Calculated properties

Formula; Space group; System; Functional; Remark; Result
clean m-ZrO2(-111); -; "surface Zr atom (bonded to 6 O, and to O of the adsorbate; 1.3 Å below the adsorbate-free surface's top heavy atom) beside intact adsorbed AlMe2(OiPr), coverage 0.75 per nm²"; HSE06 ΔSCF on r²SCAN+rVV10 geometries; "its lab check passed, but had no case like this; its calibration, in a metal, may not carry over; less sure for a transition metal in a compound"; Zr 3d5/2 BE (vs. E_vac of the adsorbate-free surface, one-point calibration to experiment) 186.85 eV
a-In–Ga–Zn–O with cation ratio In:Ga:Zn = 1:2:1; -; O atom (bonded to 2 In and 2 Ga at 1.85 to 2.36 Å), defect-free, quenched sample 5; r2SCAN; "such values missed their lab check; a learned potential made the glass"; "¹⁷O QCC (C_Q) -2.09 MHz; quadrupolar asymmetry parameter ηQ 0.71"
H interstitial near the interface of pseudomorphic Al0.25Ga0.75As with GaAs(001); -; 7.0 Å into the GaAs from interface 2, bonded to 1 As + 1 Ga at charge +1, bonded to 1 Ga at charge -1; r2SCAN; "one site in one model; a metastable level in HSE06; its depth differs with its charge; the same calculation in HSE06 missed its lab check"; ε(0/-1) − E_VBM, GaAs 0.23 eV
amorphous Ga-Zn oxide (Ga:Zn = 1:1); -; "Ga atom (bonded to 4 O; to 5 O without the defect; 2.12 Å from the defect) at an O vacancy (charge +2; the missing O was bonded to 1 Ga and 3 Zn; nearest metals Ga at 2.1 Å, Zn at 2.2 Å, Zn at 2.3 Å, Zn at 2.4 Å and Zn at 3.7 Å)"; LAK on r²SCAN geometries; "such values missed their lab check; a learned potential made the glass"; NQCC C_Q for Ga-71 30.6 MHz
TiSi; Pnma; K migration by the vacancy mechanism, on Si's site, paired with a vacancy of Si, axes b < c < a, rich limits set by the pure elements or spontaneous vacancies, ignoring other compounds; PBEsol on r²SCAN geometries; "the same calculation in r2SCAN missed its lab check; an upper bound; diffusion in real samples may be far faster"; "activation energy of diffusion with equilibrium vacancies, Ti-rich 2.05 eV; activation energy of diffusion with equilibrium vacancies, Si-rich 3.75 eV"
hydrogen-terminated InN(000-1) surface; -; reaction GaCl(g) + H* → GaHCl* (insertion in a surface bond) at a surface N atom, H on three top atoms in four, 1.30 nm² cell; RPBE//r²SCAN+rVV10; not checked against measurements; "adsorption energy of the reactant before it reacts (negative values mean binding) -0.83 eV; overall reaction energy, from the separated reactants to the product 0.11 eV"
aqueous reaction S(O)2(OH)(OOH) + H14Si9 (SMILES [SiH2]1[SiH]2[SiH2][SiH]3[SiH2][SiH]1[SiH2][SiH]3[SiH2]2) → H2SO4 + H14OSi9 (SMILES O[Si]12[SiH2][SiH]3[SiH2][SiH]([SiH2][SiH]1[SiH2]3)[SiH2]2); -; undissociated molecules at 1 mol/L in pure water, no explicit solvent; ωB97M-V/SMD//B3LYP-D4; checked against only a few measurements; "Gibbs free energy of reaction at 25 °C -416.7 kJ mol⁻¹; change in electronic energy on reaction -422.8 kJ mol⁻¹"
the aqueous cleavage of the Al-As bond of Al(OH)2(H2O)-AsH2 (a cluster model of AlAs) by HF; -; 3 further explicit waters, etchant at 1 mol/L, an alternative to the lowest path found, direct path with no adduct; ωB97M-V/SMD//B3LYP-D4; "this method missed its lab check; the metal has fewer neighbors than in many solids, so may react far more easily than its film; the metal may hold too few waters; ωB97M-V's barriers on metals are below measured ones"; Δ‡G at 25 °C (greatest increase from the reactants or any preceding local minimum) 45.8 kJ mol⁻¹